DFT results

Q: What does rev-vdW-DF2 give for CH3NH on Al/Ru-terminated RuAl(110)?
A: The shortest N–Ru bond length between adsorbate and surface is 2.11 angstrom, the adsorbate C–H bond length is 1.10 angstrom, the adsorbate C–N bond length is 1.48 angstrom and the adsorbate N–H bond length is 1.03 angstrom.

Q: What does rev-vdW-DF2 give for DMA on the clean RuO2(110) surface (molecular adsorbate, areal density 0.85 nm⁻²)?
A: The shortest bond from adsorbate N to surface Ru is 2.17 angstrom.